DFT results

cubic PdRuTi6 (Pm-3, no. 200); HSE12s; density of states within about 0.2 eV of the Fermi energy: 0.906 states/eV per atom